Within PBEsol, MnFe₂ (C2/m, monoclinic) (-1.6% biaxial strain in the (010) plane) is found to have a density of states within about 0.4 eV of the Fermi level of 1.189 states/eV per atom, a largest spin moment on one atom of 1.318 μB and a mean in-plane stress, positive in tension of -5.822 GPa.

Within PBE, Sc₂PBr (P4/mmm, tetragonal) (at 12 GPa) is found to have a lowest optical phonon at the zone centre (negative if imaginary) of 107.1 cm⁻¹.

Nb₂O₂F₃ (C2/c, monoclinic) (+2% biaxial strain in the (001) plane) was studied in PET-MAD-S 1.6 (machine-learned potential), where its energy relative to the unstrained cell equals 4.387 meV/atom and its mean in-plane stress, positive in tension equals 2.801 GPa.

PbCaSb4O12 (P-31m) (+2% uniaxial strain along [1-100]) was studied in PBEsol, where its mean transverse strain equals -0.726 %.

KLiTa2O6 (Cmmm) was studied in SevenNet-l3i5 (machine-learned potential), where its shear modulus (Hill average) equals 98.40 GPa, its Young's modulus (Hill average) equals 237.8 GPa, its Poisson's ratio (Hill average) equals 0.208, its longitudinal speed of sound in a polycrystal equals 6.368 km/s, its transverse speed of sound in a polycrystal equals 3.865 km/s and its elastic Debye temperature equals 544.9 K.

matlockite-type BaFCl (P4/nmm) was studied in PBE, where its lowest optical phonon at the zone centre (negative if imaginary) equals 75.84 cm⁻¹, its mean electronic relative permittivity equals 2.918, its long-wavelength refractive index (mean over directions) equals 1.708 and its birefringence (extraordinary less ordinary index) equals -0.011. As measured, BaFCl (P4/nmm) has a refractive index of 1.64 (tetragonal, single value).

RhPt (R-3m) (+3.6% shear strain between [1-100] and [11-20]) was studied in PET-OMAD-S (machine-learned potential), where its energy relative to the unstrained cell equals 7.155 meV/atom and its shear stress equals 4.486 GPa.

Within PW91, Mn2STe (R3m) (+2.25% shear strain between [0001] and [11-20]) is found to have a magnetic moment of 2.41 μB per atom.

Within SCAN, TaRuCN (P6̄, hexagonal) (remark: doubtful: it includes the strain energy of another functional's geometry) is found to have a formation energy of 0.08 eV per atom.

AlBAs2 (P-3m1) was studied in r2SCAN+rVV10, where its density of states within about 0.2 eV of the Fermi level equals 0.318 states/eV per atom.

MoReTe₄ (P6̄m2, hexagonal) (at 0.5 GPa) was studied in HSE06, where its calculated band gap equals 0.00 eV.

HfMo₂WN₂ (P4mm, tetragonal) was studied in PBEsol, where its formation energy equals -0.77 eV per atom.

Within WC, NaCuS (P4/nmm) (+2% biaxial strain in the (001) plane) is found to have a hole mass (harmonic mean over directions) of 0.267 m_e.

Al₄As₃Sb (R3m, rhombohedral) was studied in r2SCAN, where its volume equals 24.4 Å³ per atom.

Cu₂CoSn (Fm3̄m, cubic) was studied in WC, where its density of states within about 0.2 eV of the Fermi level equals 0.809 states/eV per atom, its mean Fermi velocity equals 3.659 10⁵ m/s, its spin polarisation near the Fermi level equals -47.50 % and its largest spin moment on one atom equals 0.946 μB.

C14 Laves phase ZrRe₂ was studied in PBE, where its formation energy equals -0.37 eV per atom.